Calculated properties

Within DFT-r2SCAN, Bi4Au3O12 [Im-3] is found to have a states at the Fermi level of 0.15 per eV per atom. La5Ir2Ag2 [Cmce] was studied in DFT-r2SCAN, where its states at the Fermi level equals 1.05 per eV per atom. Within DFT-r2SCAN, Ba3CaGa3 [P63/mmc] is found to have a states at the Fermi level of 0.61 per eV per atom. Within r2SCAN+rVV10, CsMo3Te3 [P63/m] is found to have a states at the Fermi level of 0.12 per eV per atom.